Computed values

## Sr4Cu4Si7Ge in #8
HSE06 results
remark: doubtful: it includes the strain energy of another functional's geometry
alloy formation enthalpy from the Cmcm parent compounds SrCuSi2 and SrCuGe2: 1.773 meV/atom

## Ti2MnFeRh2Al2 in P-4m2, neutral Fe-on-Mn antisite, 32-atom cell, from the pure elements
r²SCAN+rVV10 results
remark: doubtful
defect formation energy: -0.9 eV